{"formula": "hydroxylated α-cristobalite SiO₂(101) (4.9 OH/nm², single silanols)", "case": "etch step (*O)SiCl3 + HF(g) → *OH + SiCl3F(g) (HF breaking the last Si-O back bond; once the site has reacted with 2 HCl), 1.63 nm² cell", "xc": "r²SCAN+rVV10", "d(O–H) of the new bond in the product [Å]": 0.98}